Calculated properties

1. NbCl4 (C2/m), Te substituting for Cl (site 1 of 3), 1 in 24: PBE+D3(BJ) a 11.87 Å, lattice parameter b 6.835 Å, lattice parameter c 8.218 Å, average bond length at the dopant site (2 nearest neighbors) 2.691 Å, lattice volume change on a per-atom basis 2.089 %
2. TaWMoP3 (Amm2): DFT-LDA D(E) averaged from about 0.4 eV below to about 0.4 eV above EF 0.411 states/eV per atom
3. CrFeAs2 (Pmc21, #26), (010) facet, 18.1 Å film: DFT (PBEsol) mean nearest-neighbour distance 2.331 Å, film thickness measured between the outermost atomic centers 16.78 Å, shortest interatomic distance 2.255 Å
4. In3AsSb2 (I-4m2, #119), neutral In vacancy (V_In) (next to 4 Sb), 30-atom cell: DFT (PBEsol) average outward relaxation of the first-neighbor shell around the defect -0.521 Å, max. displacement of host atoms 0.538 Å